{"formula": "MgO (magnesia)", "case": "lithium-for-magnesium substitution (Li(Mg)), charge 0, spin 1/2, about C4v symmetry, nucleus: Mg with 6 O at 2.01 to 2.21 Å, 2.21 Å from the atom with the most spin", "xc": "DD-PBE0 on HSE06 geometries", "remark": "HSE06, which gave the structure, may spread the hole too far; the isotropic part lacks core polarization", "isotropic ²⁵Mg hyperfine coupling a [MHz]": 6.29, "axial ²⁵Mg hyperfine coupling b (A∥ = a + 2b) [MHz]": -0.80}